DFT results

DFT-r2SCAN gives Ir3Si4 (space group Pnma) (at 300 K) a median mean free path of heat carriers of 46 nm, a median group velocity of heat-carrying phonons of 2.4 km/s and a median τ of heat-carrying phonons of 18 ps. DFT-r2SCAN gives ordered CuIn0.5Ga0.5S2 (space group I-42m) (at 300 K) a median mean free path of heat carriers of 160 nm, a median group velocity of heat-carrying phonons of 2.5 km/s and a median τ of heat-carrying phonons of 67 ps.